[transition-state theory on HSE06-D3(BJ)//r²SCAN+rVV10] a-SiO₂ with 4.1 F/nm², reaction F* + Hf(MeCp)2Me(OMe) → OMe* + Hf(MeCp)2MeF (Hf(MeCp)2Me(OMe) = methoxo(methyl)bis(methylcyclopentadienyl)hafnium), supercell area 1.45 nm², p_gas = 10 Pa (remark: r2SCAN+rVV10 missed its lab check on sticking probabilities; a higher saddle may lie on the way; an unconfirmed saddle; from a constrained structure, not a true saddle; one patch of a glass that a learned potential made; the adsorbed molecule has a nearly broken bond; the slab has a lower form): log10 of the net rate per site in s⁻¹, ignoring competing reactions (150 °C) = -3.9, log10 of the net rate per site in s⁻¹, ignoring competing reactions (250 °C) = -4.0, log10 of the net rate per site in s⁻¹, ignoring competing reactions (350 °C) = -4.1, log10 of the net rate per site in s⁻¹, ignoring competing reactions (450 °C) = -4.2
[transition-state theory on r²SCAN+rVV10] TiN(111), with a full layer of NH in the places of the next N, reaction N-H* + RuCp2 → N-Ru(C5H5)* + CpH (RuCp2 = bis(cyclopentadienyl)ruthenium), 0.93 nm² cell, gas at 10 Pa (remark: this method missed its lab check on sticking probabilities): log10 of the net rate per site in s⁻¹, ignoring competing reactions (150 °C) = -28.1, log10 of the net rate per site in s⁻¹, ignoring competing reactions (250 °C) = -22.6, log10 of the net rate per site in s⁻¹, ignoring competing reactions (350 °C) = -18.7, log10 of the net rate per site in s⁻¹, ignoring competing reactions (450 °C) = -16.0
[transition-state theory on r²SCAN+rVV10] amorphous Si₃N₄ with surface densities of 4.3 NH₂ and 4.3 NH per nm², reaction N-[C6H12BO2]* + Ru(EtCp)2 → N-Ru(EtCp)* + [C6H12BO2]EtCp (Ru(EtCp)2 = bis(ethylcyclopentadienyl)ruthenium) at a full inhibitor layer of pinacolborane (bound by HBpin + H* → BC6H12O2* + H2; 1.7 per nm²), supercell area 1.16 nm², p_gas = 10 Pa (remark: not checked against measurements; from a constrained structure, not a true saddle; its edge-sharing tetrahedra may be unusually reactive; one patch of a glass that a learned potential made; the final products' energy is unknown; the slab has a lower form; with estimated vibrations): log10 of the net rate per site in s⁻¹, ignoring competing reactions (150 °C) = -66.9, log10 of the net rate per site in s⁻¹, ignoring competing reactions (250 °C) = -54.4, log10 of the net rate per site in s⁻¹, ignoring competing reactions (350 °C) = -45.9
[transition-state theory on rev-vdW-DF2//r²SCAN+rVV10] bare Ru(0001) slab, reaction Co(iPr-amd)2 → C16H33CoN4* + H* (by C-H scission; Co(iPr-amd)2 = bis(N,N'-diisopropylacetamidinato)cobalt), supercell area 1.57 nm², p_gas = 10 Pa (remark: this method missed its lab check on sticking probabilities; assumes that the H is carried off; the adsorbed molecule has a nearly broken bond): log10 of the net rate per site in s⁻¹, ignoring competing reactions (150 °C) = 4.1, log10 of the net rate per site in s⁻¹, ignoring competing reactions (250 °C) = 4.1, log10 of the net rate per site in s⁻¹, ignoring competing reactions (350 °C) = 4.1, log10 of the net rate per site in s⁻¹, ignoring competing reactions (450 °C) = 4.0